formula; symmetry; case; functional; remark; result; expt.
L12 SnPd3; Pm-3m; -; DFT (r2SCAN); without LO-TO splitting; top zone-centre optical mode 198 cm⁻¹; -
CdSiAs2; P3m1; -; DFT (LDA); -; enthalpy of formation 0.08 eV per atom; CdSiAs2 (I-42d): formation enthalpy -74.5 kJ/mol
Al2Mn3InO9; Cmc2_1; -; DFT (r2SCAN); -; total magnetic moment per atom 0.00 μB per atom; -
TiGe; F-43m; -; PET-OMat-S (machine-learned potential); without LO-TO splitting; top zone-centre optical mode 246 cm⁻¹; -
Al3CuNiCo; P4mm; -; DFT (PBEsol); -; "theoretical density 6.068 g/cm³; mean distance to the closest neighbouring atom 2.474 Å; a 2.867 Å; unit-cell edge length c 8.729 Å; avg. NN distance at the Co site (14 neighbors) 2.631 Å"; -
B4As3Sb; Cm; -2% biaxial strain parallel to (001); PET-MAD-S 1.6 (machine-learned potential); -; "strain energy 10.84 meV atom⁻¹; average in-plane normal stress (+ tensile, − compressive) -6.143 GPa"; -
FePI; Pmn21; -; revPBE; doubtful: the gap is so narrow that the bands may be inverted; conduction-band effective mass 1.64 m_0; -
In3AlSb2Bi2; Cm; -; PET-OMat-S (machine-learned potential); -; lowest ω_opt(Γ) (< 0 if imaginary) 19.25 cm⁻¹; -
Mo2WSi6; C222; +1% (010) biaxial strain, out-of-plane dimension fixed; SCAN; -; theoretical lowest direct bandgap 0.745 eV; -
GaAl5N4As2; P31m; -; BLYP; -; atomic volume 15.1 Å3/atom; -
GeTi2O6; C2; -; DFT (PBE); doubtful; enthalpy of formation -2.55 eV per atom; -
Ti2SiGe; P-6m2; -; DFT (r2SCAN); doubtful: it includes the strain energy of another functional's geometry; enthalpy of formation -0.44 eV per atom; -
Zr2CaSrO6; P4/mmm; -; DFT (PBEsol); -; enthalpy of formation -3.30 eV per atom; -
V2Mo4FeNi6; R-3m; -; DFT (PBE); -; atomic volume 12.6 Å3/atom; -
SiZrO4; I-4m2; -; DFT (PBE); -; "theoretical density 4.340 g/cm³; mean distance to the closest neighbouring atom 1.845 Å; a 3.753 Å; unit-cell edge length c 9.958 Å; avg. NN distance at the Si site (6 neighbors) 1.850 Å"; SiZrO4 (zircon, I41/amd): density 4.68 g/cm³ (298 K, approximate)
NbNiO4; P2/c; -; DFT (r2SCAN); -; atomic volume 10.3 Å3/atom; -